Simulation summary

According to r²SCAN+rVV10 with HSE06 band edges, a Pm-3m SrTiO3 (100)/Pnma Sb2Se3 (100) stack has a valence offset (film less substrate) of -1.41 eV and a conduction offset (film less substrate) of 0.581 eV. At the r²SCAN+rVV10 with HSE06 band edges level, a Fm-3m Li2O (111)/I-42d CuGaSe2 (101) stack shows a valence offset (film less substrate) of -1.39 eV and a conduction offset (film less substrate) of 3.92 eV. At the r²SCAN+rVV10 with HSE06 band edges level, a P21/m HfSe3 (10-1)/I-42d CuGaS2 (110) stack, coincidence cell 2 shows a valence offset (film less substrate) of 0.818 eV and a conduction offset (film less substrate) of -0.540 eV. At the r²SCAN+rVV10 with HSE06 band edges level, P4/nmm TmOI(001) on Fddd RuAl2(111), fit 2 (remark: 4f levels left out) shows a valence offset (film less substrate) of -3.31 eV and a conduction offset (film less substrate) of 0.113 eV. According to r²SCAN+rVV10 with HSE06 band edges, Pnma YScO3(100) on Fd-3m Si(110) has a valence offset (film less substrate) of -4.40 eV and a conduction offset (film less substrate) of 0.786 eV. According to r²SCAN+rVV10 with HSE06 band edges, a R-3c Al2O3 (0001)/F-43m InAs (111)A stack has a valence offset (film less substrate) of -4.36 eV and a conduction offset (film less substrate) of 3.54 eV. At the r²SCAN+rVV10 with HSE06 band edges level, a Fm-3m Mg2Ge (111)/P63/mmc WSe2 (0001) stack shows a valence offset (film less substrate) of 1.14 eV and a conduction offset (film less substrate) of 0.143 eV. According to r²SCAN+rVV10 with HSE06 band edges, a P42/mnm TiO2 (110)/P42/nmc HfO2 (100) stack has a valence offset (film less substrate) of 0.517 eV and a conduction offset (film less substrate) of -2.41 eV.